Calculated properties

Co6VGe (P4/mmm, tetragonal), Si atom occupying a Ge lattice site, site fraction 1/4 by PBEsol -> density of states within about 0.4 eV of the Fermi level 1.271 states/eV per atom, spin polarisation near the Fermi level -34.54 %, net spin moment of the cell 17.92 μB, largest spin moment on one atom 1.467 μB
AlCrLa3S7 (P63, hexagonal), neutral vacancy on the La sublattice, supercell size: 24 atoms by HSE06 -> calculated widest gap near the Fermi level 1.829 eV, calculated gap between filled and empty levels 0.269 eV, net spin moment of the cell 5 μB, largest spin moment on one atom 3.025 μB
Ca5ZnO6 (C2/m), (010) surface, 14.9 Å film by r2SCAN -> ionization potential 3.47 eV
cesium dihydrogen phosphate (Fdd2, orthorhombic) by HSE06 -> lattice constant a 10.94 Å, lattice constant b 11.39 Å, lattice constant c 7.754 Å, density 3.163 g/cm³, mean distance to the nearest neighbour 1.465 Å, mean distance from P to its 4 nearest neighbours 1.541 Å [measured: CsH2PO4 (monoclinic, P21/m): density = 3.2 g/cm³]
ZnSnGe2O6 (C2/c, monoclinic) by PBEsol -> volume 14.7 Å³/atom
Au2CsP (0 1 0) surface (Cmcm, orthorhombic), d_slab = 21.6 Å by HSE12s -> electron affinity 1.93 eV
ordered Mg0.125Cd0.25Zn0.625O (Pm, monoclinic) by HSE06 -> calculated widest gap near the Fermi level 1.838 eV, calculated gap between filled and empty levels 1.838 eV
Zn6HfSc2 (10-10) surface (P6/mmm, hexagonal), d_slab = 6.4 Å by r2SCAN -> density of states within about 0.2 eV of the Fermi level 0.982 states/eV per atom
Ge8SnSe7 (P1), close pair by LDA -> calculated gap between filled and empty levels 0.000 eV
Zr3CuN (Cmcm) by PET-OMAD-S (machine-learned potential) -> formation energy -0.94 eV/atom
Po (Pm-3m), (311) surface, 11.9 Å film by PET-MAD-S 1.6 (machine-learned potential) -> surface energy 0.27 J/m2
PtRb2As2 (1 0 0) surface (Cmcm, orthorhombic), d_slab = 13.2 Å by HSE06 -> electron affinity 1.81 eV
TiSe2S (P21/m) by HSE06+D3 -> density 4.821 g/cm³, mean distance to the nearest neighbour 2.346 Å, lattice constant a 5.131 Å, lattice constant b 3.491 Å, lattice constant c 9.239 Å, β of the conventional cell 98.10 °
Pt3Fe5 (Cmmm, orthorhombic), Pd atom occupying a Pt lattice site (next to 8 Fe and 4 Pt), site fraction 1/12 by r²SCAN+rVV10 -> density of states within about 0.4 eV of the Fermi level 0.648 states/eV per atom, spin polarisation near the Fermi level -59.32 %, net spin moment of the cell 65.31 μB, largest spin moment on one atom 3.191 μB
AlGaSSe2 (0 1 0) surface (Cc, monoclinic), d_slab = 23.0 Å by PBEsol+D3(BJ) (remark: doubtful: it includes the strain energy of another functional's geometry) -> surface energy 0.62 J/m2
MoY3C3 (Cmcm, orthorhombic), neutral antisite Mo on the Y sublattice (site 1 of 2), supercell size: 28 atoms by r²SCAN+rVV10 -> density of states within about 0.4 eV of the Fermi level 0.354 states/eV per atom
NaLiC2N2 (Pmc21) by v2-sregTM (remark: doubtful) -> hole mass (harmonic mean over directions) 7.511 m_e
AgNiCo2 (P4/mmm, tetragonal) by r2SCAN -> density of states within about 0.4 eV of the Fermi level 0.934 states/eV per atom, spin polarisation near the Fermi level -69.84 %, largest spin moment on one atom 2.045 μB
Sn4Ni2Co (1 1 0) surface (C2/m, monoclinic), d_slab = 7.6 Å by r²SCAN+rVV10 (remark: doubtful: it includes the strain energy of another functional's geometry) -> surface energy 1.46 J/m2
TiTa2Ge6, (001) film, about 14 Å thick ({0001} on the underlying hexagonal axes) by BEEF-vdW -> density of states within about 0.2 eV of the Fermi level 0.702 states/eV per atom
Cs2GeBr6 (Fm-3m), (110) surface, 15.1 Å film by r2SCAN -> electron affinity 5.35 eV
NiPt6Co2 (0 1 0) surface (Fmmm, orthorhombic), d_slab = 11.2 Å by MACE-MPA-0 (machine-learned potential) -> surface energy 1.67 J/m2
Mo7Nb9 (Pm-3m, cubic), Cr atom occupying a Mo lattice site (site 2 of 3), site fraction 1/14 by PBEsol -> density of states within about 0.4 eV of the Fermi level 0.765 states/eV per atom
Ni3CoRu2 (P3m1, trigonal) by TM (remark: doubtful: it includes the strain energy of another functional's geometry) -> formation energy 0.14 eV/atom